Calculated properties

Crystal & System & Theory & Remark & Largest recoil energy imparted to any one oxygen atom of the target [eV] & Largest recoil energy imparted to any one silicon atom of the target [eV] & Largest recoil energy imparted to any one fluorine atom of the target [eV] \\
\hline
rearranged form of amorphous SiO2 with F & one impact of a neutral 35 eV Ar atom, incident along the normal, aimed at a point 0.1 Å from the middle of the widest gap between the top atoms, on a line that passes 1.84 Å from F 0.5 Å below the top and 1.56 Å from O 1.2 Å below the top, slab at 0 K & r2SCAN molecular dynamics & the total energy wasn't well conserved; one trajectory, not a mean; a learned potential made the glass & 8.71 & 2.67 & 1.36 \\